MgZn4Ga5 (space group C2/m) by DFT (r2SCAN) => plasma frequency 5.36 eV, root-mean-square Fermi velocity 9.09 ×10⁵ m/s, ρ·λ 16.6 ×10⁻¹⁶ Ω m², ħω_p,min 4.60 eV, maximum Drude plasma frequency 5.79 eV, figure of merit ρλ along the optimal transport axis 14.6 ×10⁻¹⁶ Ω m²
B₁₀Ca₂Ir (space group Pbam, no. 55) by DFT (r2SCAN) => plasma frequency 2.97 eV, root-mean-square Fermi velocity 4.63 ×10⁵ m/s, ρ·λ 27.9 ×10⁻¹⁶ Ω m², ħω_p,min 2.32 eV, maximum Drude plasma frequency 3.88 eV, figure of merit ρλ along the optimal transport axis 17.2 ×10⁻¹⁶ Ω m²
C₆Ti₅Zr (space group C2/m, no. 12) by DFT (r2SCAN) => plasma frequency 3.59 eV, root-mean-square Fermi velocity 6.37 ×10⁵ m/s, ρ·λ 25.7 ×10⁻¹⁶ Ω m², ħω_p,min 3.53 eV, maximum Drude plasma frequency 3.66 eV, figure of merit ρλ along the optimal transport axis 24.8 ×10⁻¹⁶ Ω m²
GeTi₂Zr (space group Cmcm, no. 63) by DFT (r2SCAN) => plasma frequency 3.13 eV, root-mean-square Fermi velocity 3.11 ×10⁵ m/s, ρ·λ 17.1 ×10⁻¹⁶ Ω m², ħω_p,min 1.79 eV, maximum Drude plasma frequency 3.76 eV, figure of merit ρλ along the optimal transport axis 11.8 ×10⁻¹⁶ Ω m²
Hf₃MnRu₂ (space group P4/mmm, no. 123) by DFT (r2SCAN) => plasma frequency 3.21 eV, root-mean-square Fermi velocity 4.37 ×10⁵ m/s, ρ·λ 22.2 ×10⁻¹⁶ Ω m², ħω_p,min 1.82 eV, maximum Drude plasma frequency 3.72 eV, figure of merit ρλ along the optimal transport axis 16.4 ×10⁻¹⁶ Ω m²
AlMnV₆ (space group Amm2, no. 38) by DFT (r2SCAN) => plasma frequency 3.08 eV, root-mean-square Fermi velocity 2.24 ×10⁵ m/s, ρ·λ 13.0 ×10⁻¹⁶ Ω m², ħω_p,min 2.66 eV, maximum Drude plasma frequency 3.58 eV, figure of merit ρλ along the optimal transport axis 9.83 ×10⁻¹⁶ Ω m²
Cu3AsSe4 (space group I-42m) by DFT (r2SCAN) => plasma frequency 1.86 eV, root-mean-square Fermi velocity 3.50 ×10⁵ m/s, ρ·λ 51.4 ×10⁻¹⁶ Ω m², ħω_p,min 1.70 eV, maximum Drude plasma frequency 1.94 eV, figure of merit ρλ along the optimal transport axis 48.3 ×10⁻¹⁶ Ω m²
PdPtZnZr (space group F4̄3m, no. 216) by DFT (r2SCAN) => plasma frequency 5.19 eV, root-mean-square Fermi velocity 5.57 ×10⁵ m/s, ρ·λ 10.6 ×10⁻¹⁶ Ω m²
BGe₂La₂Ru₂ (space group C2/m, no. 12) by DFT (r2SCAN) => plasma frequency 2.61 eV, root-mean-square Fermi velocity 3.44 ×10⁵ m/s, ρ·λ 27.1 ×10⁻¹⁶ Ω m², ħω_p,min 2.08 eV, maximum Drude plasma frequency 2.96 eV, figure of merit ρλ along the optimal transport axis 21.6 ×10⁻¹⁶ Ω m²
La₂OSnY (space group P4/mmm, no. 123) by DFT (r2SCAN) => plasma frequency 3.92 eV, root-mean-square Fermi velocity 4.45 ×10⁵ m/s, ρ·λ 14.9 ×10⁻¹⁶ Ω m², ħω_p,min 3.76 eV, maximum Drude plasma frequency 4.21 eV, figure of merit ρλ along the optimal transport axis 12.7 ×10⁻¹⁶ Ω m²
MgPt₄Zn₈ (space group I4/mmm, no. 139) by DFT (r2SCAN) => plasma frequency 6.52 eV, root-mean-square Fermi velocity 9.02 ×10⁵ m/s, ρ·λ 11.0 ×10⁻¹⁶ Ω m², ħω_p,min 5.12 eV, maximum Drude plasma frequency 7.11 eV, figure of merit ρλ along the optimal transport axis 9.26 ×10⁻¹⁶ Ω m²
In₃Y₂Zn₃ (space group Pmmm, no. 47) by DFT (r2SCAN) => plasma frequency 5.19 eV, root-mean-square Fermi velocity 7.28 ×10⁵ m/s, ρ·λ 14.1 ×10⁻¹⁶ Ω m², ħω_p,min 4.73 eV, maximum Drude plasma frequency 5.53 eV, figure of merit ρλ along the optimal transport axis 12.6 ×10⁻¹⁶ Ω m²
In₂Nb₆Ti (space group C2/m, no. 12) by DFT (r2SCAN) => plasma frequency 2.21 eV, root-mean-square Fermi velocity 2.11 ×10⁵ m/s, ρ·λ 23.0 ×10⁻¹⁶ Ω m², ħω_p,min 1.98 eV, maximum Drude plasma frequency 2.51 eV, figure of merit ρλ along the optimal transport axis 17.9 ×10⁻¹⁶ Ω m²
Hf2TaAu (space group P4/mmm) by DFT (r2SCAN) => plasma frequency 4.90 eV, root-mean-square Fermi velocity 4.75 ×10⁵ m/s, ρ·λ 10.4 ×10⁻¹⁶ Ω m², ħω_p,min 3.59 eV, maximum Drude plasma frequency 5.44 eV, figure of merit ρλ along the optimal transport axis 8.89 ×10⁻¹⁶ Ω m²
GaZnZr (space group P6₃/mmc, no. 194) by DFT (r2SCAN) => plasma frequency 3.98 eV, root-mean-square Fermi velocity 5.33 ×10⁵ m/s, ρ·λ 17.6 ×10⁻¹⁶ Ω m², ħω_p,min 2.99 eV, maximum Drude plasma frequency 5.45 eV, figure of merit ρλ along the optimal transport axis 10.3 ×10⁻¹⁶ Ω m²
P₃SZr₂ (space group P4mm, no. 99) by DFT (r2SCAN) => plasma frequency 4.93 eV, root-mean-square Fermi velocity 9.29 ×10⁵ m/s, ρ·λ 20.3 ×10⁻¹⁶ Ω m², ħω_p,min 1.12 eV, maximum Drude plasma frequency 5.99 eV, figure of merit ρλ along the optimal transport axis 13.9 ×10⁻¹⁶ Ω m²
Sc3AgAu2 (space group P4/mmm) by DFT (r2SCAN) => plasma frequency 5.38 eV, root-mean-square Fermi velocity 5.94 ×10⁵ m/s, ρ·λ 10.5 ×10⁻¹⁶ Ω m², ħω_p,min 4.97 eV, maximum Drude plasma frequency 5.57 eV, figure of merit ρλ along the optimal transport axis 9.59 ×10⁻¹⁶ Ω m²
Ca₄IrSr (space group Immm, no. 71) by DFT (r2SCAN) => plasma frequency 2.98 eV, root-mean-square Fermi velocity 4.06 ×10⁵ m/s, ρ·λ 23.8 ×10⁻¹⁶ Ω m², ħω_p,min 2.45 eV, maximum Drude plasma frequency 3.76 eV, figure of merit ρλ along the optimal transport axis 16.3 ×10⁻¹⁶ Ω m²
BiGeMg₂ (space group R3m, no. 160) by r2SCAN+rVV10 => plasma frequency 4.45 eV, root-mean-square Fermi velocity 8.43 ×10⁵ m/s, ρ·λ 21.4 ×10⁻¹⁶ Ω m², ħω_p,min 4.04 eV, maximum Drude plasma frequency 4.64 eV, figure of merit ρλ along the optimal transport axis 20.2 ×10⁻¹⁶ Ω m²
B₆Cr₂Eu (space group Immm, no. 71) by DFT (r2SCAN) => plasma frequency 2.92 eV, root-mean-square Fermi velocity 2.84 ×10⁵ m/s, ρ·λ 17.8 ×10⁻¹⁶ Ω m², ħω_p,min 2.65 eV, maximum Drude plasma frequency 3.07 eV, figure of merit ρλ along the optimal transport axis 15.1 ×10⁻¹⁶ Ω m²
BaPdGe2 (space group Cmcm) by DFT (r2SCAN) => plasma frequency 4.32 eV, root-mean-square Fermi velocity 5.40 ×10⁵ m/s, ρ·λ 15.1 ×10⁻¹⁶ Ω m², ħω_p,min 2.37 eV, maximum Drude plasma frequency 5.49 eV, figure of merit ρλ along the optimal transport axis 9.31 ×10⁻¹⁶ Ω m²
Ca3Mg7Ir4 (space group C2/m) by DFT (r2SCAN) => plasma frequency 2.85 eV, root-mean-square Fermi velocity 4.73 ×10⁵ m/s, ρ·λ 31.3 ×10⁻¹⁶ Ω m², ħω_p,min 2.60 eV, maximum Drude plasma frequency 2.99 eV, figure of merit ρλ along the optimal transport axis 27.7 ×10⁻¹⁶ Ω m²
Mn₂TaTi₃ (space group P4/mmm, no. 123) by DFT (r2SCAN) => plasma frequency 4.79 eV, root-mean-square Fermi velocity 3.79 ×10⁵ m/s, ρ·λ 8.73 ×10⁻¹⁶ Ω m², ħω_p,min 2.95 eV, maximum Drude plasma frequency 5.48 eV, figure of merit ρλ along the optimal transport axis 6.70 ×10⁻¹⁶ Ω m²
Au₂Ca₅Ga₂ (space group Cmce, no. 64) by DFT (r2SCAN) => plasma frequency 2.60 eV, root-mean-square Fermi velocity 3.25 ×10⁵ m/s, ρ·λ 25.6 ×10⁻¹⁶ Ω m², ħω_p,min 2.42 eV, maximum Drude plasma frequency 2.74 eV, figure of merit ρλ along the optimal transport axis 23.9 ×10⁻¹⁶ Ω m²